(001) InGa$_{2}$AlS$_{6}$ surface (C2/c, monoclinic), 12.4 Å film | DFT (r2SCAN) | VBM depth below vacuum 6.6 eV
hafnium disulfide, freestanding sheet | HISS | VBM depth below vacuum 7.5 eV
(010) Cd$_{3}$Hg$_{2}$S$_{5}$ surface (Imm2, orthorhombic), 10.3 Å film | hybrid DFT (HSE06) | VBM depth below vacuum 6.5 eV
(101) LaZnPO surface (P4/nmm, tetragonal), 10.9 Å film | DFT (r2SCAN) | VBM depth below vacuum 2.9 eV
Ge$_{2}$AlTaO$_{6}$ (R3, rhombohedral), freestanding sheet, 1 layer | rev-vdW-DF2 | VBM depth below vacuum 6.0 eV
RbLiSnCl6 (P312), (11-20) surface, 9.7 Å film | hybrid DFT (HSE06) | VBM depth below vacuum 7.5 eV
(010) Ga$_{2}$AlAsTe$_{3}$ surface (Cm, monoclinic), 4.1 Å film | HSE03 | VBM depth below vacuum 5.9 eV
(010) GaAlN$_{2}$ surface (Cm, monoclinic), 7.9 Å film | DFT (PBEsol) | VBM depth below vacuum 5.8 eV
(100) CdZn$_{2}$Te$_{3}$ surface (Cmc2$_{1}$, orthorhombic), 19.7 Å film | HSEsol | VBM depth below vacuum 5.8 eV
(100) Na$_{2}$AgPO$_{4}$ surface (I$\bar{4}$2m, tetragonal), 9.6 Å film | hybrid DFT (HSE06) | VBM depth below vacuum 5.8 eV
Al2S3, sheet | DFT (LDA) | VBM depth below vacuum 7.0 eV
(10$\bar{1}$0) Ca$_{2}$CdO$_{3}$ surface (P$\bar{3}$m1, trigonal), 11.7 Å film | DFT (r2SCAN) | VBM depth below vacuum 3.5 eV
ZrAuGa, (110) film, about 13 Å thick | HSE12+SOC | VBM depth below vacuum 4.1 eV
(010) lanthanum niobate surface (P2/c, monoclinic), 5.7 Å film | DFT (r2SCAN) | VBM depth below vacuum 7.0 eV
YScO3 (Pnma), (001) surface, 5.4 Å film | r2SCAN+D3(BJ) | VBM depth below vacuum 6.0 eV
(010) KNa$_{2}$P surface (Pmmn, orthorhombic), 12.8 Å film | PBEsol+D3(BJ)-ATM | VBM depth below vacuum 2.7 eV